First-principles data

- β-Si3N4(0001) with 6.0 OH and 6.0 NH per nm², reaction O-[C3H9Si]* + Hf(NMe2)4 → O-Hf(NMe2)3* + [C3H9Si]NMe2 (Hf(NMe2)4 = tetrakis(dimethylamido)hafnium) at a full inhibitor layer of (dimethylamino)trimethylsilane (bound by SiMe3(NMe2) + H* → SiC3H9* + C2H7N; 2.0 per nm²), less one molecule per cell,, 1.50 nm² cell, gas at 10 Pa: transition-state theory on rev-vdW-DF2//r2SCAN+rVV10 (remark: not checked against measurements; an unconfirmed saddle; the slab has a lower form; with estimated vibrations) log10 of the rate constant from the adsorbed state in s⁻¹ at 250 °C -10.9
- amorphous SiO2 with 4.1 OH/nm², reaction O-H* + Hf(NMe2)4 → O-Hf(NMe2)3* + HNMe2 (Hf(NMe2)4 = tetrakis(dimethylamido)hafnium) at a full inhibitor layer of benzotriazole (bound by benzotriazole + OH* → C6H4N3* + H2O; 2.1 per nm²), less one molecule per cell,, 1.45 nm² cell, gas at 10 Pa: transition-state theory on ωB97M-V//r2SCAN+rVV10 (remark: not checked against measurements; one patch of a glass that a learned potential made; the reference layer relaxed to a lower form; the slab has a lower form; with estimated vibrations) log10 of the rate constant from the adsorbed state in s⁻¹ at 250 °C 9.3